DFT results

Compound, Space group, Functional, D(E) averaged from about 0.2 eV below to about 0.2 eV above E_F [states/eV per atom]
Ca4SnAs, "I4mm, no. 107", WC, 0.933